r2SCAN with HSE06 band edges gives N on the O site (N_O) in α-silver gallium oxide (remark: further charges may be stable) a number of unpaired electrons (q = 0) of 1 and a number of unpaired electrons (q = -1) of 0.00.
r2SCAN with HSE06 band edges predicts that Cl on O's site in wolframite-type MgMoO4 [P2/c] (site 4g at 0.28 0.39 0.06) (remark: further charges may be stable) has a number of unpaired electrons (q = +1) of 0.00 and a number of unpaired electrons (q = 0) of 1.